Compound & Symmetry & System & Method & Remark & Result \\
\hline
zincblende BN & - & Zn dopant on a B site, BTE-RTA, T = 300 K, q = -1, n$_{def}$ = 1e20 cm⁻³, carrier-phonon scattering not included & HSE06 (partly with r2SCAN force constants) + T-matrix and Boltzmann transport & the same calculation in r2SCAN missed its lab check on dopants that give free carriers; the defect's scattering is probably a little low & cut-off frequency below which phonon modes account for 50% of the lattice heat conduction 11 THz; cutoff phonon mean free path for 50% accumulation of κ_lat 96 nm \\
β-MoSi2 & P6222 & interstitial Ta & r2SCAN with HSE06 band edges & an unsure finite-size correction; a lower state may be missing; the guest may have taken a host atom's site; spin-orbit coupling matters here, and is left out; less sure for a partly filled d or f shell; this method missed its lab check & (+1/-1) defect level above the top of the valence band 0.30 eV; (+1/-1) defect level below the bottom of the conduction band 0.23 eV \\